Computed values

crystal; space group; system; functional; remark; electronic DOS in a window of about ±0.4 eV centered on the Fermi energy [states/eV per atom]
TaNb2Mo8; C2/m; -; HSE06 hybrid DFT; -; 0.417
Sc₂Ru₄GaIn; P4/mmm; -; r2SCAN meta-GGA; -; 1.019
Au₃Ag; P6₃/mmc; -; HSE06 hybrid DFT; doubtful; 0.180
CaIrB; C2/m; Hf_{Ca}, 1 out of 12; r2SCAN meta-GGA; -; 0.336
RuPdZnGa; F4̄3m; Zn_{Ga} (q = 0), 32-atom supercell; r2SCAN meta-GGA; -; 0.379
IrRh₅Al₆; C2/m; Ga_{Al} (next to 2 Ir and 6 Rh), 1 out of 18; HSE06 hybrid DFT; -; 0.218
titanium monosulfide; P6̄m2; Br_{S}, 1 out of 18; r2SCAN+rVV10; -; 0.308
BaRh₆Si₄; P6̄m2; -; optB88-vdW; -; 0.383
NiB₄; R3̄m; N_{B} (7-fold site), 1 out of 52; DFT (PBEsol); -; 0.173
MgYAg6; C2/m; -; r2SCAN meta-GGA; -; 0.365
Au₄AlP₁₀; R3m; V_{P} (q = 0) (site 3 of 4), 30-atom supercell; rMS-RPBEl; -; 0.196
PdAu; C2/m; Oᵢ (q = 0), 36-atom supercell; HSE06 hybrid DFT; -; 0.398
tetragonal yttrium dicarbide; -; La_{Y}, 1 out of 8; HSE12s; -; 0.231
MgRh₂Si; P4/mmm; -; optB86b-vdW; -; 0.351
HfZrC₂; P3̄m1; V_{Zr} (q = 0) (site 1 of 2), 36-atom supercell; r2SCAN meta-GGA; -; 0.285
SrCaRu₂O₆; Amm2; P_{O} (site 2 of 4), 1 out of 18; HSE06 hybrid DFT; -; 0.277